DFT results

Within r2SCAN, Y₂CuAu (Amm2) (remark: metallic, and in good metals electrons carry most of the heat) is found to have an electronic thermal conductivity κe at 300 K estimated using the Wiedemann-Franz law of 21 W m⁻¹ K⁻¹, a ratio of bulk to shear moduli (K/G) of 5.31, a longitudinal wave velocity of 3.54 km/s, a transverse wave speed cT of 1.37 km/s, a mean acoustic wave velocity of 1.56 km/s, a Debye temperature of 164 K and a minimal lattice thermal conductivity (k_min) of 0.44 W m⁻¹ K⁻¹.
Within r2SCAN, LaRu₂PN (Cmcm) (remark: metallic, and in good metals electrons carry most of the heat) is found to have an electronic thermal conductivity κe at 300 K estimated using the Wiedemann-Franz law of 11 W m⁻¹ K⁻¹, a ratio of bulk to shear moduli (K/G) of 2.78, a longitudinal wave velocity of 5.92 km/s, a transverse wave speed cT of 2.92 km/s, a mean acoustic wave velocity of 3.28 km/s, a Debye temperature of 394 K and a minimal lattice thermal conductivity (k_min) of 1.1 W m⁻¹ K⁻¹.